Simulation summary

CaMg₁₅Si₈ (#6) was studied in r²SCAN, where its K0 equals 58 GPa.
Within r²SCAN, VCo₂Pt (#119) is found to have a K0 of 211 GPa.